Within DFT-r2SCAN, SrMg<sub>3</sub>Cu<sub>8</sub> intermetallic (space group R3m) is found to have a nearest neighbours (Cu–Cu) of 2.47 Å, a nearest neighbours (Mg–Cu) of 2.80 Å and a nearest neighbours (Sr–Cu) of 2.96 Å.

Mn2ZnC (space group R3m) was studied in DFT-r2SCAN, where its interband ε2 (0.5 eV) equals 45, its interband ε2 (0.75 eV) equals 48, its interband ε2 (1 eV) equals 39, its interband ε2 (1.25 eV) equals 31, its interband ε2 (1.5 eV) equals 22 and its interband ε2 (2 eV) equals 18.

In3Te4 (space group P-43m) was studied in r²SCAN+rVV10, where its bulk modulus equals 20 GPa.

Within DFT-r2SCAN, Mg<sub>4</sub>Au intermetallic (space group I4/m) is found to have a mean interband ε2 from 800 to 2500 nm of 62.